Computed values

Compound  Space group  Theory  Density of states at the Fermi level [per eV per atom]
Sc2C  P63/mmc, No. 194  r2SCAN meta-GGA  0.45